Calculated properties

1. stannite Cu2HgGeTe4 [I-42m], (100) surface, 6.1 Å film: DFT-LDA electron affinity 4.55 eV
2. Hg2ZnTe3 [I-4m2], (100) surface, 6.7 Å film: HSE06 hybrid DFT electron affinity 3.77 eV
3. ordered InSe0.75S0.25, phosphorus on the sulfur site (P_{S}) (site 2 of 2) in a sheet, 1-in-4 replacement: HSE06 hybrid DFT electron affinity 5.40 eV
4. SiC (carborundum) [R3m], ultrathin sheet, 2-layer stack: DFT-LDA (remark: doubtful) electron affinity 3.04 eV; vs expt.: SiC (4H, P63mc): electron affinity = 3.17 eV